Calculated properties

Q: What does r2SCAN+rVV10 give for the removal of one surface atom as SiI4(g) on Si(100) slab with I surface coverage of 5.1 atoms per square nanometre, built from the bare p(2×2) surface with buckled dimers (1.18 nm² slab cell) (remark: not checked against measurements; an upper bound)?
A: The lowest-energy removal cost among the sites examined, any ligands taken off the surface is 6.58 eV.

Q: What does ωB97M-V//r2SCAN+rVV10 give for Hf(NMe2)4 adsorbed on AlN(0001), with three F for every four top Al atoms (1.00 intact molecules per nm²) (remark: not checked against measurements; partly dissociated, with a bond stretched by over 18%; the slab has an unscreened polarization field; a bond of the surface opens)?
A: The adsorption energy (negative if bound) is -5.38 eV.

Q: What does r2SCAN+rVV10 give for the (11-20) surface of wurtzite (P63mc) ZnO (with water at a chemical potential of -1.0 eV from a free molecule's energy at 0 K, lowest termination found) (remark: this method missed its lab check)?
A: The surface formation energy is 0.91 J/m2.

Task: estimate the GGA-PBEsol result for NbN [Fm-3m] (under a constant hydrostatic pressure of 8 GPa, in tension along [111], other stresses relaxed, stress and strain counted from the hydrostatic state) (remark: in r2SCAN the structure is unstable, or nearly so, even before it's strained).
Answer: σ$_{true}$ (tension, ε = 57.5%) 110.7 GPa and σ$_{true}$ (tension, ε = 60%) 108.4 GPa

Q: What does r2SCAN with HSE06 band edges give for Ba replacing Al in CuAu-ordered GaAlAs$_{2}$ [#115] (ordered alloy, under the most favorable growth conditions for the defect, Δμ_Ba = -2.64 eV and Δμ_Al = -1.1 eV relative to the elemental phases) (remark: not converged with the cell's size; not checked against measurements)?
A: The E$_{f}$(q = -1, E$_{F}$ = E$_{VBM}$) is 4.38 eV and the formation energy ΔE$_{f}$ with the Fermi level at the center of the bandgap is 3.46 eV.

Task: estimate the harmonic transition-state theory on r2SCAN+rVV10//rev-vdW-DF2 result for the reaction Rh(EtCp)(chd)* → Rh(chd)* + (EtCp)* on Rh(100) (chd: 1,3-cyclohexadiene) (remark: the same calculation in rev-vdW-DF2 missed its lab check on barriers; the path may rise further; only an estimate, as no saddle converged).
Answer: base-10 logarithm of the forward reaction rate constant in s⁻¹ at 200 °C 10.6, base-10 logarithm of the forward reaction rate constant in s⁻¹ at 300 °C 10.9, base-10 logarithm of the forward reaction rate constant in s⁻¹ at 400 °C 11.1, common logarithm of the rate constant of the back reaction in s⁻¹ per site, at 300 °C and unit coverages -16.0 and log₁₀ of the surface reaction probability per collision from the gas phase at 300 °C 0.0

Task: estimate the binary-encounter-Bethe (BEB) theory on G0W0 levels//ωB97X-D3(BJ) result for gaseous RhCp(CO)(OH2) (name: aqua(carbonyl)(cyclopentadienyl)rhodium) (remark: not checked against measurements).
Answer: total electron-impact ionization cross section at 8 eV 0.478 Å², total electron-impact ionization cross section at 10 eV 1.77 Å², total electron-impact ionization cross section at 12 eV 3.42 Å², total electron-impact ionization cross section at 15 eV 6.14 Å², total electron-impact ionization cross section at 20 eV 11.3 Å² and total electron-impact ionization cross section at 30 eV 18.7 Å²

Q: What does DD-RSH-CAM give for Cu replacing Hf in CdI2-type hafnium disulfide (remark: less sure for a partly filled d or f shell; a charge may not be stable; this method missed its lab check)?
A: The (-/0) defect level above the top of the valence band is 0.24 eV and the (-/0) defect level below the bottom of the conduction band is 1.83 eV.

Task: estimate the HSE06 ΔSCF on r2SCAN+rVV10 geometries result for an O atom (in C8H19HfO3; bonded to C and Hf) of the adsorbed product of the step O-Hf(OtBu)3* + H2O → O-Hf(OH)(OtBu)2* + tBuOH (earlier: Hf(OtBu)4 binds at O-H and loses OtBu as tBuOH) on hydroxylated monoclinic HfO2(-111), with 2.3 terminal OH and 2.3 bridging OH per nm² (coverage 0.76 per nm²) (remark: its lab check passed, but had no case like this; the product may have lower forms).
Answer: E$_{B}$(O 1s) (adsorbate-free surface E$_{vac}$ = 0, calibrated to one experimental line) 536.26 eV and ΔBE(O 1s) vs. the substrate peak 1.07 eV

Q: What does B3LYP-D4/C-PCM give for TS1, in water, for the HF$_{2}$⁻ anion, accompanied by NH$_{4}$⁺, cleaving the Si-Ge bond of SiH(GeH$_{3}$)(OH)-GeH$_{3}$ (SiGe cluster model) (3 further explicit waters, etchant at 1 mol/L, its parts already together, associative path; at this point: Si-F forms)?
A: The d(Si–Ge) for the bond to the leaving group is 2.387 Å, the modulus of the imaginary frequency ω$_{i}$ is 95 cm^-1, the bond-forming Si–F distance is 2.288 Å and the ∠(forming bond, bond to LG) is 79 °.

Q: What does RPBE on r2SCAN geometries give for dissolved Rh in WN (tungsten mononitride) [#221] (chemical potentials bounded by the elemental phases or spontaneous vacancy formation, competing compounds not considered) (remark: not checked against measurements)?
A: The equilibrium E$_{a}$ for interstitial diffusion from the ground-state site, W-rich is 5.02 eV and the equilibrium E$_{a}$ for interstitial diffusion from the ground-state site, N-rich is 5.50 eV.

Q: What does optB86b-vdW on r2SCAN geometries give for dissolved V in HfN (hafnium nitride) [#225] (chemical potentials bounded by the elemental phases or spontaneous vacancy formation, competing compounds not considered) (remark: not checked against measurements)?
A: The equilibrium E$_{a}$ for interstitial diffusion from the ground-state site, Hf-rich is 7.86 eV and the equilibrium E$_{a}$ for interstitial diffusion from the ground-state site, N-rich is 9.51 eV.

Q: What does r²SCAN give for a complex of Mg replacing Al and Cl replacing O in alpha-alumina (minimum-energy configuration at every charge state) (remark: not checked against measurements)?
A: The lowest eigenvalue of the elastic dipole tensor in charge state 0 (positive for lattice expansion) is 16.5 eV, the second-largest principal component of the elastic dipole tensor for charge state 0 (positive if the defect expands the lattice) is 24.6 eV and the largest eigenvalue of the defect force-dipole tensor at charge 0 (positive when the defect expands the lattice) is 31.8 eV.

Task: estimate the ωB97M-V/SMD//B3LYP-D4 result for the cleavage of the Cd–S bond by H$_{3}$PO$_{4}$ in water for the Cd(OH)(H$_{2}$O)$_{2}$-SH cluster model of CdS (reactants plus 3 explicit H2O, etchant conc. 1 M, direct non-adduct route) (remark: this method missed its lab check; the change with temperature is unreliable; the metal has fewer neighbors than in many solids, so may react far more easily than its film; the metal may hold too few waters; ωB97M-V's barriers on metals are below measured ones).
Answer: activation free energy at 80 °C (largest rise from the reactants or any earlier minimum, on or off the pathway) 47.4 kJ mol⁻¹, lg(k/s⁻¹) per bond from Eyring theory at 80 °C and c(etchant) = 1 mol/L 5.9, activation free energy at 160 °C (largest rise from the reactants or any earlier minimum, on or off the pathway) 46.0 kJ mol⁻¹ and lg(k/s⁻¹) per bond from Eyring theory at 160 °C and c(etchant) = 1 mol/L 7.4

Q: What does HISS give for Be replacing B in h-boron nitride [#194] (total spin moment of 1 μB in the 0 charge state and 0 μB in the -1 charge state) (remark: from an extrapolated curve; such barriers missed their lab check, and real ones can be far lower)?
A: The classical activation energy for hole capture at charge -1, from the CC diagram is 0.21 eV.

Q: What does DD-PBE0 on HSE06 geometries give for a complex of the H interstitial and Al replacing Ti in rutile (titanium dioxide) (charge +1, spin 1/2, about C1 symmetry, nucleus: Al with 6 O at 1.87 to 1.96 Å, part of the defect, 1.94 Å from the atom with the most spin)?
A: The aluminum-27 nuclear quadrupole coupling eQV_zz/h is -2.00 MHz and the integrated spin magnetization in the atom's Voronoi volume is -0.006 electrons.